{"compound": "Si2H6 coadsorbed with a pre-existing N(CH3)2 adlayer (3.7 per nm²) on Si-terminated C54-TiSi2(111)", "system": "cell cross-section 1.36 nm^2", "method": "RPBE//rev-vdW-DF2", "remark": "the same calculation in rev-vdW-DF2 missed its lab check on clean surfaces; an adsorbed state may be short-lived; it may split as it lands", "ΔE_ads (negative for stable adsorption) [eV]": 0.19}
{"compound": "hydroxylated monoclinic HfO2(-111) with 2.3 terminal OH, 2.3 bridging OH and 2.3 H2O per nm², with SiF4 adsorbed", "system": "molecularly adsorbed at 0.76 per nm²", "method": "HSE06-D3//r2SCAN+rVV10", "remark": "not checked against measurements; a bond of the surface opens", "binding energy to the surface (negative if bound) [eV]": -1.93}
{"compound": "adsorbed H2 on Al-terminated θ-CuAl2(001)", "method": "optB88-vdW//rev-vdW-DF2", "remark": "the same calculation in rev-vdW-DF2 missed its lab check", "ΔE_ads (negative for stable adsorption) [eV]": -0.06}
{"compound": "SiH4 adsorbed on fluorinated rutile SnO2(110) with 4.7 terminal and 4.7 bridging F per nm²", "system": "molecularly adsorbed at 0.78 per nm²", "method": "ωB97M-V//r2SCAN+rVV10", "remark": "not checked against measurements; depends on the slab's thickness; at best metastable, as a reacted form is lower in r2SCAN+rVV10", "binding energy to the surface (negative if bound) [eV]": -0.23}
{"compound": "H2Se on Si(100)-(2×1) with each dimer atom capped by a single H", "system": "molecularly adsorbed at 0.85 per nm²", "method": "rev-vdW-DF2//r2SCAN+rVV10", "remark": "not checked against measurements", "binding energy to the surface (negative if bound) [eV]": -0.17}
{"compound": "adsorption of Ga(acac)3 on hydroxylated α-Al2O3(0001) carrying 15.3 bridging OH per nm²", "system": "molecularly adsorbed at 0.73 per nm²", "method": "rev-vdW-DF2//r2SCAN+rVV10", "remark": "not checked against measurements", "binding energy to the surface (negative if bound) [eV]": -0.89}
{"compound": "NH3 adsorbed on the hydroxylated anatase TiO2 (001) surface (4.7 terminal OH nm⁻²)", "system": "molecularly adsorbed at 0.78 per nm²", "method": "rev-vdW-DF2//r2SCAN+rVV10", "remark": "not checked against measurements; the real surface's reconstruction is left out; at best metastable, as a reacted form is lower in r2SCAN+rVV10", "binding energy to the surface (negative if bound) [eV]": -0.74}
{"compound": "SiBrI3 adsorbed on the Si-terminated (112) surface of tetragonal WSi2", "method": "optB88-vdW//rev-vdW-DF2", "remark": "the same calculation in rev-vdW-DF2 missed its lab check; an adsorbate has partly split; some starts fell apart, so it may be short-lived", "ΔE_ads (negative for stable adsorption) [eV]": -2.22, "formation energy w.r.t. HBr(g) + SiH4(g) + HI(g) + H2(g) [eV]": -5.04}